Calculated properties

| Crystal | System | Functional | Remark | Result |
|---|---|---|---|---|
| bare a-InGaZnO4 surface | surface Ga atom (bonded to 3 O; 2.5 Å below the adsorbate-free surface's top heavy atom) beside reacted Si2H6 (split into H3OSi (with O from the slab, with no bond to the surface) and SiH3 (on O)), θ = 0.86 nm⁻² | PBEsol ΔSCF on r²SCAN+rVV10 geometries | its lab check passed, but had no case like this; one small patch, and a learned potential made the glass; its calibration, in a metal, may not carry over; other products may be lower | Ga 2p3/2 XPS peak position on a binding-energy scale zeroed at the adsorbate-free surface's vacuum level and calibrated with one measured line 1122.73 eV |
| α-Al2O3 (0001) (hydroxylated, bridging OH: 15.3 nm⁻²) | Ga atom (bonded to 3 C, and to O of the surface) of intact adsorbed GaEt3, θ = 0.73 nm⁻² | PBEsol ΔSCF on r²SCAN+rVV10 geometries | its lab check passed, but had no case like this; its calibration, in a metal, may not carry over | Ga 2p3/2 XPS peak position on a binding-energy scale zeroed at the adsorbate-free surface's vacuum level and calibrated with one measured line 1120.56 eV |
| bare GaAs(110) | surface Ga atom (bonded to 3 As, and to N of the adsorbate; 0.1 Å below the adsorbate-free surface's top heavy atom) beside the adsorbed product of the step SiMe3(NMe2) → SiMe3* + NMe2*, coverage 0.74 per nm² | PBEsol ΔSCF on r²SCAN+rVV10 geometries | its lab check passed, but had no case like this; its calibration, in a metal, may not carry over; the product may have lower forms | Ga 2p3/2 XPS peak position on a binding-energy scale zeroed at the adsorbate-free surface's vacuum level and calibrated with one measured line 1121.35 eV |
| Ir(111) surface with a 1/4 ML (2×2) oxygen overlayer in fcc hollow sites | Ga atom (bonded to 3 C, and to O of the surface) of intact adsorbed GaEt3, θ = 0.98 nm⁻² | r²SCAN ΔSCF on r²SCAN+rVV10 geometries | its lab check passed, but had no case like this; its calibration, in a metal, may not carry over; at best metastable, as a reacted form is lower | Ga 2p3/2 core-electron binding energy (CEBE) from EF on a scale anchored to one measured line 1115.53 eV |
| bare Si(100), with buckled dimers (p(2×2)) | Ga atom (bonded to 3 C, and to Si of the surface) of intact adsorbed GaMe3, coverage 0.85 per nm² | r²SCAN ΔSCF on r²SCAN+rVV10 geometries | its lab check passed, but had no case like this; its calibration, in a metal, may not carry over; at best metastable, as a reacted form is lower | Ga 2p3/2 XPS peak position on a binding-energy scale zeroed at the adsorbate-free surface's vacuum level and calibrated with one measured line 1120.14 eV |
| clean β-Ga2O3(010) slab | surface Ga atom (bonded to 3 O, and to Cl of the adsorbate; 0.1 Å above the adsorbate-free surface's top heavy atom; one of 2 alike) beside the adsorbed product of the step HfCl4 → HfCl3* + Cl*, θ = 0.73 nm⁻² | PBEsol ΔSCF on r²SCAN+rVV10 geometries | its lab check passed, but had no case like this; the surface is metastable, as it has a lower form; its calibration, in a metal, may not carry over; the product may have lower forms | Ga 2p3/2 XPS peak position on a binding-energy scale zeroed at the adsorbate-free surface's vacuum level and calibrated with one measured line 1123.07 eV |
| gaseous isopropoxodimethylgallium (GaMe2(OiPr)) | Ga atom (bonded to O and 2 C), gas phase, single molecule | RPBE ΔSCF on r²SCAN+rVV10 geometries | its lab check passed, but lacked some of these elements; its calibration, in a metal, may not carry over | EB(Ga 2p3/2) (E_vac = 0, calibrated to one experimental line) 1123.12 eV |
| clean (10-10) surface of GaN | surface Ga atom (bonded to 4 N, and to Mo of the adsorbate; 1.2 Å below the adsorbate-free surface's top heavy atom) beside the adsorbed product of the step MoO2Cl2 → MoO2Cl* + Cl*, θ = 1.01 nm⁻² | r²SCAN ΔSCF on r²SCAN+rVV10 geometries | its lab check passed, but had no case like this; its calibration, in a metal, may not carry over; the product may have lower forms | Ga 2p3/2 XPS peak position on a binding-energy scale zeroed at the adsorbate-free surface's vacuum level and calibrated with one measured line 1122.11 eV |
| NH2- and NH-covered beta-phase Si3N4(0001) (6.0 and 6.0 per nm², respectively) | Ga atom (in C2H7GaN; bonded to N and C, and to 2 N of the surface) of the adsorbed product of the step N-GaEt2* + NH3 → N-GaEt(NH2)* + C2H6 (earlier: GaEt3 binds at N-H and loses Et as C2H6), θ = 0.67 nm⁻² | PBEsol ΔSCF on r²SCAN+rVV10 geometries | its lab check passed, but had no case like this; its calibration, in a metal, may not carry over; the product may have lower forms | Ga 2p3/2 XPS peak position on a binding-energy scale zeroed at the adsorbate-free surface's vacuum level and calibrated with one measured line 1120.54 eV |
| TiN(111) with a mixed O/OH termination (O:OH = 2:1) filling all sites of the next N layer | Ga atom (bonded to 3 C, and to O of the surface) of intact adsorbed GaEt3, θ = 1.08 nm⁻² | r²SCAN ΔSCF on r²SCAN+rVV10 geometries | its lab check passed, but had no case like this; an idealized termination; its calibration, in a metal, may not carry over; the hole is probably overscreened in this small cell | Ga 2p3/2 core-electron binding energy (CEBE) from EF on a scale anchored to one measured line 1116.66 eV |
| clean Ru(0001) | Ga atom (bonded to 3 C, and to 3 Ru of the surface) of intact adsorbed GaMe3, θ = 0.99 nm⁻² | RPBE ΔSCF on r²SCAN+rVV10 geometries | its lab check passed, but had no case like this; its calibration, in a metal, may not carry over; at best metastable, as a reacted form is lower | Ga 2p3/2 core-electron binding energy (CEBE) from EF on a scale anchored to one measured line 1116.15 eV |
| amorphous HfO2 with 6.7 OH per nm² | Ga atom (bonded to 3 C, and to O of the surface) of intact adsorbed GaMe3, coverage 0.84 per nm² | HSE06 ΔSCF on r²SCAN+rVV10 geometries | its lab check passed, but had no case like this; one small patch, and a learned potential made the glass; its calibration, in a metal, may not carry over | Ga 2p3/2 XPS peak position on a binding-energy scale zeroed at the adsorbate-free surface's vacuum level and calibrated with one measured line 1120.49 eV |
| hydroxylated α-cristobalite SiO2(101) (single silanols, 4.9 OH/nm²) | Ga atom (in C2H8GaHfO3; bonded to 2 O and 2 C) of the adsorbed product of the step Hf-O-H* + GaMe3 → Hf-O-GaMe2* + CH4 (earlier: HfCl4 binds at O-H and loses Cl as HCl, then H2O replaces the grafted group's Cl with OH, releasing HCl (three times)), θ = 0.61 nm⁻² | PBEsol ΔSCF on r²SCAN+rVV10 geometries | its lab check passed, but had no case like this; its calibration, in a metal, may not carry over; the product may have lower forms | Ga 2p3/2 XPS peak position on a binding-energy scale zeroed at the adsorbate-free surface's vacuum level and calibrated with one measured line 1122.73 eV |